Compound	Symmetry	Functional	Formation energy [eV per atom]
Zn2As2O7 (zinc pyroarsenate)	No. 147	r2SCAN+rVV10	-1.37